Simulation summary

1. amorphous Ga-Zn oxide (Ga:Zn = 2:1), Ga atom (bonded to 4 O; 3.20 Å from the defect) at interstitial H (charge -1; as a hydroxyl; nearest metals Ga at 2.4 Å, Zn at 2.6 Å, Zn at 2.7 Å, Zn at 3.1 Å and Ga at 3.2 Å): HSE06 on r2SCAN geometries (remark: such values missed their lab check; a learned potential made the glass; metals trap two of the electrons) NQCC C_Q for Ga-71 12.0 MHz
2. amorphous oxide of Ga and Zn in the atomic ratio 5:1, Ga atom (bonded to 4 O; 3.30 Å from the defect) at interstitial H (charge -1; as a hydroxyl; nearest metals Zn at 2.3 Å, Ga at 2.3 Å, Ga at 2.4 Å, Ga at 2.7 Å and Ga at 3.0 Å): r2SCAN (remark: such values missed their lab check; a learned potential made the glass; metals trap two of the electrons; includes a lasting rearrangement of the glass; the sign means little, as η is near 1) NQCC C_Q for Ga-71 -19.7 MHz, EFG asymmetry parameter η 0.91